Calculated properties

Calculations on C-site Cl at the Si core of the vacancy-type Frank partial dislocation in SiC [P6_3mc, #186] (4H polytype, Burgers vector 1/4[0001], line along ⟨11-20⟩, fault plane (0001), lowest core structure found, one defect per 12.3 Å of line) with r²SCAN (remark: this method missed its lab check in Si) yield a binding energy to the dislocation (positive = attractive) for a mid-gap Fermi level, charge state +1 at the core and +3 in the bulk of 3.21 eV, a segregation energy to the dislocation for charge state +3, sign chosen so that positive means attraction of 1.81 eV and a segregation energy to the dislocation for charge state +1, sign chosen so that positive means attraction of 3.77 eV.

With dielectric-dependent r²SCAN hybrid on r²SCAN geometries, we obtain for interstitial Co at the perfect 60° dislocation in Si [Fd-3m] (Burgers vector 1/2⟨110⟩, line along ⟨110⟩, glide plane (111), core structure: glide set, with a 5/7 ring and its core atoms paired along the line, one defect per 15.4 Å of line) (remark: the same calculation in r2SCAN missed its lab check) a segregation energy to the dislocation for charge state +1, sign chosen so that positive means attraction of 0.26 eV.

With r²SCAN, we obtain for Mn on Ge's site at the perfect screw dislocation in Ge [Fd-3m] (Burgers vector 1/2⟨110⟩, line along ⟨110⟩, core structure: glide set, reconstructed with a double period, one defect per 16.1 Å of line) (remark: this method missed its lab check in Si) a binding energy to the dislocation (positive = attractive) at a Fermi level 0.05 eV above the VBM of 1.02 eV and a binding energy to the dislocation (positive = attractive) at a Fermi level 0.15 eV above the VBM of 1.02 eV.

Calculations on interstitial Zn at the As core of the vacancy-type Frank partial dislocation in GaAs [F-43m, #216] (Burgers vector 1/3⟨111⟩, line along ⟨110⟩, fault plane (111), lowest core structure found, one defect per 16.0 Å of line) with HSE06 on r²SCAN geometries (remark: the same calculation in r2SCAN missed its lab check in Si) yield a binding energy to the dislocation (positive = attractive) for a mid-gap Fermi level, charge state 0 at the core and +2 in the bulk of 2.19 eV, a segregation energy to the dislocation for charge state +2, sign chosen so that positive means attraction of 1.89 eV and a segregation energy to the dislocation for charge state 0, sign chosen so that positive means attraction of 2.40 eV.